Calculated properties

crystal  space group  theory  shear modulus [GPa]  Young's modulus [GPa]
F₃₆KNa₁₁Rh₆  R3, rhombohedral  r²SCAN  19  48
CrNb₄S₄  I4/m, tetragonal  r²SCAN  40  109
AsSY  Pnma, orthorhombic  r²SCAN  60  146
Ti2TcSi2  P4/mbm  r²SCAN  117  290
Sr2LaCuNi2Mo2O12  P21  r²SCAN+U  57  151
AlMoSi  Fdd2, orthorhombic  r²SCAN+rVV10  116  290
Ni₂RhSb₃Y₃  Imm2, orthorhombic  r²SCAN  51  132
CuCd2AlTe4  I-42m  r²SCAN  19  50
CsY2CuSe4  Cmcm  r²SCAN+rVV10  29  73
GaInO₃  Pna2₁, orthorhombic  r²SCAN  59  157
NTiV  P4/nmm, tetragonal  r²SCAN  140  351
Na₈S₃₁Ti₈  P1, triclinic  r²SCAN+rVV10  17  42
LiBeB5As  P21/c  r²SCAN+rVV10  126  293
L21 AlCo₂Nb  -  r²SCAN  111  281
Ir₃Ru  P6₃/mmc, hexagonal  r²SCAN  155  409
BaO₆W₂  C2/m, monoclinic  r²SCAN+U  32  87